Computed values

compound; symmetry; case; method; CQ(⁶⁹Ga) [MHz]; site spin magnetisation (Voronoi-cell integration) [electrons]
wurtzite GaN; P63mc; Al on Ga's site next to Zn on Ga's site, charge 0, spin 1/2, about C1 symmetry, nucleus: Ga with 4 N at 1.93 to 1.96 Å, 1.95 Å from the atom with the most spin, the 3rd highest in isotropic coupling's size of 3 such; r2SCAN on HSE06 geometries; 11.2; -0.004